Computed values

1. Os4GeSi3 (R3): HSE calculated smallest direct gap 1.14 eV
2. NHF6 (R3m): HSE calculated smallest direct gap 5.97 eV
3. Li₂Cu₂ZrS₄ (No. 12): HSE calculated smallest direct gap 0.96 eV
4. Si₂O₃Te (No. 46): HSE calculated smallest direct gap 4.24 eV
5. NaAcGeS₄ (No. 4): GGA-PBEsol calculated smallest direct gap 2.46 eV
6. Cs₂RbGaF₆ (No. 225): HSE calculated smallest direct gap 8.50 eV
7. HgVO₃ (No. 2): HSE calculated smallest direct gap 3.04 eV
8. monoclinic RbTaO3 (C2/m): HSE calculated smallest direct gap 5.27 eV